| Formula | Space group | Case | Functional | Remark | Result |
|---|---|---|---|---|---|
| Ge4SeS3 | No. 2 | Ni_i center, chemically ordered alloy | r2SCAN+rVV10 | this charge state isn't settled | Q_Bader(Ni), q = +2 0.47 e |
| (110) surface of NiF2 | - | top Ni atom (originally bonded to 5 F) carrying 1 C2H5 (the surface has 1 F fewer), A = 1.20 nm² per surface cell | r2SCAN+rVV10 | - | Bader charge on Ni 1.25 e; total net charge on the ligands (Bader) -0.26 e; distance the Ni atom is displaced outwards 0.18 Å; length of the shortest bond between Ni and a surface atom 2.05 Å; CN of Ni to the surface (remaining bonds, excluding ligands) 5 |